DFT results

HSE06 on r2SCAN geometries gives an O atom (bonded to 1 Ga and 3 Zn; 3.77 Å from the defect) at interstitial H (charge -1; as H on metal; nearest metals Zn at 1.5 Å, Zn at 2.0 Å, Zn at 2.7 Å, Zn at 2.8 Å and Zn at 3.0 Å) in amorphous Ga-Zn-O with Ga:Zn = 1:5 (remark: such values missed their lab check; a learned potential made the glass; usually not the lowest form at this charge; the sign means little, as η is near 1) a quadrupole coupling C_Q of ¹⁷O of -3.44 MHz.